According to r2SCAN+U, Mn₃Cr₄CmO₁₂ [Im3̄] has an electron effective mass of 4.60 m_e.
At the r2SCAN+rVV10 level, Cs3Li2ScBr8 [P-3m1] shows an electron effective mass of 6.10 m_e.
According to r²SCAN, soluble anhydrite (CaSO₄) [P6₂22] has an electron effective mass of 0.66 m_e.
According to r²SCAN, CsGaBP2O8(OH) [P21/c] has an electron effective mass of 0.55 m_e.
At the r2SCAN+rVV10 level, C₁₄H₃₄N₄O₄ [P1̄] shows an electron effective mass of 2.70 m_e.
At the r2SCAN+U level, RbPaVO₄ [Imma] shows an electron effective mass of 12.00 m_e.
At the r2SCAN+U+rVV10 level, BaMnO₂At [Cmcm] shows an electron effective mass of 2.60 m_e.
According to r²SCAN, BaRh₄S₈ [C2/m] has an electron effective mass of 1.00 m_e.
At the r2SCAN+rVV10 level, alpha-(UO₂)₂(C₂O₄)(OH)₂·2H₂O shows an electron effective mass of 42.00 m_e.
At the r2SCAN+U level, KGe₂V₃O₉ [P6₃/mmc] shows an electron effective mass of 23.00 m_e.
According to r²SCAN, CsS₂AtO₈ [C2/m] has an electron effective mass of 0.95 m_e.
At the r²SCAN level, Ba(NO2)2·H2O [P65] shows an electron effective mass of 5.10 m_e.
According to r²SCAN, Sn₂Ge₂O₇ [P1̄] has an electron effective mass of 1.40 m_e.
At the r2SCAN+rVV10 level, K₃TaPo₄ [I4̄3m] shows an electron effective mass of 0.92 m_e.
At the r2SCAN+rVV10 level, Ba(NH3)2Br2 [R-3m] shows an electron effective mass of 0.36 m_e.
According to r²SCAN, LaGa₃(BO₃)₄ [R32] has an electron effective mass of 1.90 m_e.